* FrKTiCl6 (space group F-43m): HSE06 hybrid DFT (remark: doubtful) effective mass of electrons 2.82 m_e
* ZnInAlSe4 (space group I-4): r2SCAN meta-GGA effective mass of electrons 0.18 m_e
* BeBaGeO<sub>4</sub> (space group Cm): HLE17 effective mass of electrons 0.57 m_e
* MgCu2GeSe4 (space group I-42m): r2SCAN meta-GGA effective mass of electrons 0.09 m_e
* SrBaCsFrF<sub>6</sub> (space group F-43m): WC effective mass of electrons 0.44 m_e
* SrGe<sub>2</sub>Cl<sub>6</sub> (space group C2/m): DFT-LDA effective mass of electrons 0.59 m_e
* AlGa<sub>2</sub>ScN<sub>4</sub> (space group I-4): r2SCAN meta-GGA effective mass of electrons 0.40 m_e
* Sr4BaTe5 (space group I4/mmm): GGA-PBEsol effective mass of electrons 0.35 m_e